Computed values

Formula & Space group & Method & Result \\
\hline
PdTi$_{2}$AsTe$_{2}$ & R$\bar{3}$m & r²SCAN & mass per unit volume 7.23 g cm⁻³; energy relative to the most stable decomposition products 114 meV/atom; E$_{coh}$ 4.19 eV atom⁻¹; density of states at the Fermi level 0.72 per eV per atom \\
Sr$_{9}$Bi$_{2}$Te$_{6}$ & P$\bar{4}$m2 & r2SCAN+rVV10 & mass per unit volume 5.02 g cm⁻³; energy relative to the most stable decomposition products 48 meV/atom; E$_{coh}$ 3.93 eV atom⁻¹ \\
CsZr4Ga2Sn2 & Cmmm & r²SCAN & mass per unit volume 6.33 g cm⁻³; E$_{coh}$ 4.49 eV atom⁻¹; density of states at the Fermi level 0.582 per eV per atom \\
CsRb5BaBi4Zr4O18 & P2/m & r²SCAN & mass per unit volume 5.67 g cm⁻³; energy relative to the most stable decomposition products 44 meV/atom; E$_{coh}$ 5.09 eV atom⁻¹ \\